Calculated properties

Compound; Symmetry; Case; Theory; Remark; Electron affinity [eV]; expt.
trigonal HfSSe; P3m1; nanosheet, 5-layer stack; LDA; doubtful; 5.47; -
WS2; -; neutral S vacancy in a sheet, 36-atom cell; PBEsol; -; 4.43; -
(11-20)-oriented trigonal LiNbO₃ surface; -; 10.3 Å thick film; PBEsol; -; 3.85; LiNbO3 (R3c): electron affinity 1.5 eV
orthorhombic ZnGeN2; Pna21; (100) surface, 13.6 Å film; HSE06@PBE; -; 4.13; -
(11-20)-oriented trigonal GaAlP₂ surface; P3m1; 3.9 Å thick film; PBE0@PBE; -; 3.15; -
monoclinic Bi₂InSbTe₆; Cm; nanosheet, 2-layer stack; r2SCAN+D4; doubtful; 4.68; -
(11-20)-oriented rhombohedral InAlSb₂ surface; R3m; 6.8 Å thick film; PBE; -; 4.58; -
IrSbTe; Pca21; (100) surface, 12.8 Å film; PBEsol; -; 4.65; -
SnS2; I-42d; (110) surface, 8.7 Å film; PBE0@PBE; -; 4.40; SnS2 (P-3m1): electron affinity 4.16 eV (single crystal, 300 K, slight surface contamination, possible band bending, XPS and IPES)
trigonal MoSeTe; P-3m1; nanosheet, 1L; rSCAN; doubtful; 3.57; -
(11-20)-oriented trigonal Sn₃Ge₂Si surface; P3m1; 8.6 Å film with H-terminated surfaces; PBEsol; -; 3.79; -
(001)-oriented monoclinic ZrTiO₄ surface; P2/c; 7.6 Å thick film; PBEsol; -; 3.70; -
rock-salt PbTe; Fm-3m; (001) surface, 9.7 Å film; r2SCAN; -; 3.56; PbTe (Fm-3m): electron affinity 4.6 eV
GaAlBAs3; P3m1; (11-20) surface, 7.7 Å film; revPBE; -; 4.17; -
PbZnO2; P21/m; (010) surface, 5.5 Å film; r2SCAN; -; 2.41; -
low quartz (SiO₂); -; (0001) surface, 12.7 Å thick film; PW91; -; 4.54; SiO2 (amorphous): electron affinity 0.9 eV (300 K, approximate)